α-cristobalite SiO2(101) with a single-silanol density of 4.9 nm⁻², band of the rock of CH3 bonded to Al (mixed with the motion of the slab's own bonds; 2 modes per cell) at the reacting site after the step O-SiMe3* + AlMe2(OiPr) → O-AlMe(OiPr)* + SiMe4 (earlier: SiMe3(NMe2) binds at O-H and loses NMe2 as HNMe2), 1.6 nm² supercell / r2SCAN+rVV10 (remark: such values missed their lab check in r2SCAN+rVV10; the product may have lower forms; less sure, as it couples to atoms that were held) / harmonic wavenumber (intensity-weighted mean): 651 cm-1